Simulation summary

Within PBEsol ΔSCF on HSE06+D3(BJ) geometries, a Mo atom (bonded to 1 F at 2.20 Å and 5 S at 2.37 to 2.39 Å; bonded to the added F; 3.1 Å into the monolayer MoS2 from the other interface) at an S vacancy with added 2 F (charge 0; 0.8 Å into the monolayer MoS2 from the interface) in a stack of amorphous SiO₂ film on a monolayer of MoS₂ (remark: atoms' shifts narrowly missed their lab check; one small model of the interface) is found to have a ΔBE (Mo 3d, same atom, with defect minus without) of 0.35 eV, an initial-state contribution to the Mo 3d core-level shift relative to the same atom without the defect of 0.43 eV and a final-state (screening) contribution to the Mo 3d binding energy shift relative to the same atom in the defect-free structure of -0.08 eV. Within r2SCAN ΔSCF, a Mo atom (bonded to 1 Si at 2.50 Å and 12 Mo at 2.68 to 3.14 Å; bonded to the added Si; 2.3 Å into the electrode from the electrode's outer plane) at Si on Mo's site (0.3 Å into the electrode from the electrode's outer plane) in a stack of sandwich of non-crystalline Al₂O₃ between molybdenum (110) slabs enriched in oxygen by 6.2 atoms per nm² (remark: atoms' shifts narrowly missed their lab check; one small model of the interface; the stack has a lower, rebuilt form) is found to have a ΔBE (Mo 3d, same atom, with defect minus without) of -0.18 eV.